Calculated properties

| Formula | Symmetry | Case | Method | Remark | Result |
|---|---|---|---|---|---|
| Y6Sb5Se(010) | #12 | 19.2 Å thin film | r2SCAN+SOC | - | density of states within about 0.2 eV of the Fermi level 0.277 states/eV per atom |
| lanthanum zinc arsenide (LaZn2As2) | - | (10-11) thin film, ~10 Å thick, indexed on the ordered crystal's axes, outermost Zn replaced by Mg | HSEsol+SOC | - | density of states within about 0.2 eV of the Fermi level 0.359 states/eV per atom |
| EuIrSn2 intermetallic | #63 | - | HSE06 | - | density of states within about 0.2 eV of the Fermi level 0.312 states/eV per atom; spin polarisation near the Fermi level -1.18 %; largest spin moment on one atom 6.932 μB |
| AuCu5 intermetallic | #189 | (10-10) surface, 7.8 Å thin film | r²SCAN | doubtful | density of states within about 0.2 eV of the Fermi level 0.404 states/eV per atom |